Calculated properties

AlN, $\mathrm{Mg_{Al}}$-$\mathrm{V_{N}}$ pair, charge-state-specific ground-state geometry by DD-r2SCAN (remark: not checked against measurements) -> relaxation volume (charge +1, Fermi level at the valence band top) 6.6 Å³, relaxation volume (charge +1, Fermi level at the conduction band bottom) 13.6 Å³, slope of the formation energy with tensile biaxial strain in the (001) plane (charge +1, Fermi level at the valence band top) -66 meV/%, slope of the formation energy with tensile strain under uniaxial stress along [100] (charge +1, Fermi level at the valence band top, minimum over orientations) -29 meV/%, slope of the formation energy with tensile strain under uniaxial stress along [100] (charge +1, Fermi level at the valence band top, maximum over orientations) -21 meV/%
cubic NiSi$_2$ [No. 225], $\mathrm{Be_{Ni}}$ center by PBEsol (remark: not checked against measurements) -> relaxation volume 1.2 Å³, slope of the formation energy with tensile biaxial strain in the (001) plane -7 meV/%, slope of the formation energy with tensile strain under uniaxial stress along [100] -2 meV/%